[r²SCAN with HSE06 band edges] majindeite (Mg2Mo3O8), oxygen vacancy (V_{O}), 2a (0, 0, 0.08), allowed μ_i giving the lowest defect ΔH_f (remark: further charges may be stable): E_form (E_F at midgap) = 1.62 eV
[r²SCAN+rVV10 with HSE06 band edges] GeO [Pca2_1], nickel replacing germanium (Ni_{Ge}), at the chemical potential limit most favorable to the defect: E_form (E_F at midgap) = 1.96 eV
[r²SCAN+rVV10 with HSE06 band edges] In6Se7 [P2_1/m], arsenic replacing selenium (As_{Se}), 2e site, x = 0.24, y = 0.25, z = 0.23, in the growth limit that most favours the defect: E_form (E_F at midgap) = 0.44 eV
[r²SCAN with HSE06 band edges] YAlO3 [Pnma], oxygen self-interstitial (O_{i}), at the chemical potential limit most favorable to the defect (remark: further charges may be stable): E_form (E_F at midgap) = 3.86 eV